First-principles data

Task: estimate the r2SCAN and r2SCAN+rVV10 result for PdTeI2 (space group P-1).
Answer: electronic permittivity 15.2, ionic permittivity 22.5, refractive index 3.90, birefringence 1.282, reflectance below the gap 0.351 and electronic polarisability 24.7 Å³ per formula unit